DFT results

| compound | symmetry | method | energy of mixing ΔE_mix (reference states: GaAl3As2PSb and GaIn3As2PSb, both in space group Pm) [meV atom⁻¹] |
|---|---|---|---|
| GaAlIn2As2PSb | Pm, No. 6 | DFT-LDA | -5.098 |